Within r²SCAN, SrPtN [P4/mmm] is found to have a least plasma energy over polarisations of 1.79 eV, a share of sunlight that a flat surface absorbs of 53 %, a plasmonic quality −ε1/ε2 at 633 nm of 0.44, a reflectance at 633 nm of 46 % and a transmittance of daylight through a film 10 nm thick of 77 %.
AgAl2 [I4/mmm] (wavelength: 633, thickness: 10) was studied in PBEsol, where its least plasma energy over polarisations equals 9.24 eV, its ratio of the second-greatest to the greatest of the three principal plasma energies equals 1, its reflectance at 633 nm equals 75 %, its plasmonic quality −ε1/ε2 at 633 nm equals 0.96, its lightness L* equals 92 and its redness a* equals -2.
IrLiSb [F4̄3m] (wavelength: 633, thickness: 10) was studied in PBEsol, where its least plasma energy over polarisations equals 6.58 eV, its ratio of the second-greatest to the greatest of the three principal plasma energies equals 1, its width of the clear window above the lowest plasmon equals 0.00 eV, its reflectance at 633 nm equals 62 %, its plasmonic quality −ε1/ε2 at 633 nm equals 0.67 and its lightness L* equals 81.
Within r²SCAN, CuMgGe [F4̄3m] is found to have a least plasma energy over polarisations of 7.10 eV, a share of sunlight that a flat surface absorbs of 30 %, a plasmonic quality −ε1/ε2 at 555 nm of 0.50, a reflectance at 555 nm of 32 %, a transmittance of daylight through a film 10 nm thick of 82 % and a contrast of the reflectance between polarisations at 555 nm of 0 points.
Within r²SCAN, AlMg₂Si₃ [P4/mmm] (wavelength: 310, thickness: 10) is found to have a least plasma energy over polarisations of 6.64 eV, a reflectance at 310 nm of 83 %, a plasmonic quality −ε1/ε2 at 310 nm of 1.83, a lightness L* of 85, a redness a* of 4 and a yellowness b* of -6.
Cu₂TlS₂ [I4/mmm] was studied in r2SCAN+rVV10, where its least plasma energy over polarisations equals 1.95 eV, its share of sunlight that a flat surface absorbs equals 64 %, its plasmonic quality −ε1/ε2 at 633 nm equals 0.00 and its reflectance at 633 nm equals 26 %.
RuNiLu₂ [Fm3̄m] (wavelength: 633, thickness: 10) was studied in PBEsol, where its least plasma energy over polarisations equals 4.28 eV, its reflectance at 633 nm equals 50 %, its plasmonic quality −ε1/ε2 at 633 nm equals 0.15, its lightness L* equals 73, its redness a* equals 1 and its yellowness b* equals 6.
Within PBEsol, AuLaSb₂ [P4/nmm] (wavelength: 633, thickness: 10) is found to have a least plasma energy over polarisations of 2.01 eV, a reflectance at 633 nm of 59 %, a plasmonic quality −ε1/ε2 at 633 nm of 0.00, a lightness L* of 82, a redness a* of -1 and a yellowness b* of 3.
Tl₉Ba₂Na [P4/mmm] (wavelength: 633, thickness: 10) was studied in PBEsol, where its least plasma energy over polarisations equals 3.47 eV, its ratio of the second-greatest to the greatest of the three principal plasma energies equals 1, its reflectance at 633 nm equals 81 %, its plasmonic quality −ε1/ε2 at 633 nm equals 1.62, its lightness L* equals 91 and its redness a* equals -1.
Within r2SCAN+rVV10, InLiI [P1̄] (wavelength: 633, thickness: 10) is found to have a least plasma energy over polarisations of 0.07 eV, a width of the clear window above the lowest plasmon of 0.00 eV, a reflectance at 633 nm of 55 %, a plasmonic quality −ε1/ε2 at 633 nm of 0.39, a lightness L* of 78 and a redness a* of -3.
Hf₂CaSe₄ [P2/m] was studied in r2SCAN+rVV10, where its least plasma energy over polarisations equals 1.88 eV, its share of sunlight that a flat surface absorbs equals 59 %, its plasmonic quality −ε1/ε2 at 633 nm equals 0.00, its reflectance at 633 nm equals 16 %, its transmittance of daylight through a film 200 nm thick equals 7 % and its contrast of the reflectance between polarisations at 633 nm equals 22 points.
Within r²SCAN, MoTlO₃ [Pm3̄m] is found to have a least plasma energy over polarisations of 4.88 eV, a share of sunlight that a flat surface absorbs of 56 % and a transmittance of daylight through a film 200 nm thick of 0.0 %.
Within r²SCAN, Pt₂Na₂B [P4/mbm] is found to have a least plasma energy over polarisations of 3.76 eV, a share of sunlight that a flat surface absorbs of 59 %, a plasmonic quality −ε1/ε2 at 633 nm of 0.00, a reflectance at 633 nm of 21 % and a transmittance of daylight through a film 10 nm thick of 59 %.
ZnCaC₃ [P6/mmm] (wavelength: 532, thickness: 10) was studied in PBEsol, where its least plasma energy over polarisations equals 1.41 eV, its reflectance at 532 nm equals 60 %, its plasmonic quality −ε1/ε2 at 532 nm equals 0.51, its lightness L* equals 81, its redness a* equals -2 and its yellowness b* equals 1.
Within r2SCAN+rVV10, HgTaS2 [Pmc21] is found to have a least plasma energy over polarisations of 1.00 eV, a share of sunlight that a flat surface absorbs of 61 %, a plasmonic quality −ε1/ε2 at 633 nm of 0.00, a reflectance at 633 nm of 29 %, a transmittance of daylight through a film 10 nm thick of 70 % and a contrast of the reflectance between polarisations at 633 nm of 29 points.
Within PBEsol, Mg2AuSn2 [P-4m2] (wavelength: 633, thickness: 10) is found to have a least plasma energy over polarisations of 5.67 eV, a reflectance at 633 nm of 56 %, a plasmonic quality −ε1/ε2 at 633 nm of 0.35, a lightness L* of 79, a redness a* of 3 and a yellowness b* of -5.